DFT results

| Formula | Symmetry | System | Theory | Remark | Result |
|---|---|---|---|---|---|
| F-terminated Si₀.₅Ge₀.₅(100)-(2×1) surface with one F per dimer atom | - | etch step (*Si)2(*SiF)GeF + HF(g) → (*Si)(*SiF)GeF2 + *SiH (HF breaking the Ge-Si back bond), initial bond lengths at one Ge site: Ge–F 1.74 Å, Ge–Si 2.40, 2.41, 2.46 Å, cell area 1.22 nm² | ωB97M-V//r2SCAN+rVV10 | r2SCAN+rVV10 missed its lab check on barriers; one random arrangement of the alloy | reaction barrier with respect to the adsorbed reactant 2.05 eV; relative energy of the transition state, with the separated reactants as zero 1.48 eV; reverse barrier 1.47 eV |
| adsorbed WO₂Cl₂ + adsorbed Si → adsorbed WO₂Cl + adsorbed SiCl on Si-terminated tetragonal WSi₂(112) | - | - | r2SCAN+rVV10//rev-vdW-DF2 | this method puts whole depositions too far uphill | reaction energy with each species adsorbed separately -0.47 eV |
| CaCu5-type LaCu₅ | P6/mmm, no. 191 | crystal structure from r2SCAN | PBEsol + Boltzmann transport with a constant mean free path | not checked against measurements | orbital contribution to the transverse MR ratio (3-axis avg., B·λ = 100 T·nm) 2.3 %; orbital contribution to the transverse MR ratio (3-axis avg., B·λ = 1000 T·nm) 55 %; longitudinal Lorentz-force magnetoresistance Δρ/ρ_0 (three-axis mean, B × mean free path = 100 T nm) 1.0 %; longitudinal Lorentz-force magnetoresistance Δρ/ρ_0 (three-axis mean, B × mean free path = 1000 T nm) 17 % |
| Si(100)-(2×1):Cl with one Cl on each dimer atom | - | etch step (*Ge)(*Si)SiCl2 + HCl(g) → (*Si)SiCl3 + *GeH (HCl breaking the Si-Ge back bond; once the site has reacted with 1 Cl2; Ge in place of one of the site's Si neighbours), lateral cell area of 1.18 nm² | r2SCAN+rVV10 | includes the strain of a crowded layer | equilibrium length of the newly formed Si-Cl bond in the optimized product structure 2.04 Å; equilibrium length of the newly formed Ge-H bond in the optimized product structure 1.53 Å |
| clean TiC(100) | - | reaction BuSH → C4H9S* + H* (by C-H scission; BuSH = butanethiol), lateral cell area: 1.21 nm² | r2SCAN+rVV10 | - | C–H separation at the saddle point for the bond that breaks 1.57 Å; lower bound for the imaginary normal-mode frequency of the first-order saddle point 865 cm⁻¹ |
| gaseous RhCl2Br | - | name: bromodichlororhodium | ωB97M-V//ωB97X-D3(BJ) | a ground state's spin is unsure | relative electronic energy of the triplet (singlet = 0) 0.02 eV; relative electronic energy of the quintet (singlet = 0) 0.40 eV |
| N on the O sublattice at the 180° domain boundary on (100) in polar orthorhombic ZrO₂ (Pca2_1, No. 29) | - | DW type: tetragonal pattern conserved with no polar-layer offset, charge: -1, defect position in nonpolar parent cell: (0.25, 0.75, 0.25), site: 3-fold O, DW area per defect: 51 Å², DW motion: O stays in its cation tetrahedron | r2SCAN+rVV10 | not checked against measurements; the fixed cell favours places midway through a step; depends on the cell's width; uncorrected for its images' field, which can attract the wall | activation energy for the domain wall to step through the defect (easier direction) 0.066 eV; harder-direction activation barrier for a domain-wall step across the defect 0.201 eV; overall energy barrier for the domain wall to pass the defect, easier direction 0.275 eV; highest overall energy barrier for domain-wall motion past the defect in the harder direction 0.285 eV |
| NO/Al₃Ta(110) (Al-terminated) | - | - | detailed balance with unit sticking on rev-vdW-DF2 | this method missed its lab check on binding energies | base-10 logarithm of the desorption rate constant in s⁻¹ at 200 °C -9.9; base-10 logarithm of the desorption rate constant in s⁻¹ at 300 °C -5.2; base-10 logarithm of the desorption rate constant in s⁻¹ at 400 °C -1.9 |
| amorphous indium gallium zinc oxide with an atomic ratio of In:Ga:Zn = 3:1:1 | - | O atom (bonded to 3 In and 1 Zn; 2.85 Å from the defect) at interstitial H (charge -1; as a hydroxyl; nearest metals In at 2.5 Å, In at 2.6 Å, In at 2.7 Å, Zn at 2.8 Å and In at 2.8 Å) | r2SCAN | such values missed their lab check; a learned potential made the glass; metals trap two of the electrons, and in HSE06 such forms are almost never as stable as charge +1; includes a lasting rearrangement of the glass | ¹⁷O C_Q 3.03 MHz; asymmetry parameter of the nuclear quadrupole interaction 0.58 |
| amorphous TiO₂ with 4.1 OH per 100 Å² of surface | - | bis(acetylacetonato)dioxomolybdenum adsorbed, lateral cell area: 1.46 nm² | ωB97M-V//r2SCAN+rVV10 | not checked against measurements; a lower, reacted state exists; one patch of a glass that a learned potential made | molecular adsorption energy, E(surface + molecule) − E(surface) − E(molecule) -1.71 eV |
| Mn at the Cu(111)/α-quartz SiO₂(0001) coincidence interface with O-terminated SiO₂ | - | most stable interstitial configuration, interfacial area of 0.66 nm² per solute, 4:1 surface-cell matching, rotated 0°, strains of 2.8% and 2.8% applied to SiO₂ | r2SCAN | not checked against measurements; an idealized interface, with no sites tried inside the SiO2 | E_seg relative to a substitutional site in bulk Cu (negative if bound) -0.62 eV |
| CH3C(CH)CHC(CH2)CH3 adsorbed on Ru(0001) | - | - | rev-vdW-DF2 | - | nearest surface Ru distance from adsorbate C 2.05 Å; nearest surface Ru distance from adsorbate H 1.93 Å; largest C-H bond length inside the adsorbate 1.17 Å; maximum C-C bond length within the adsorbate 1.51 Å |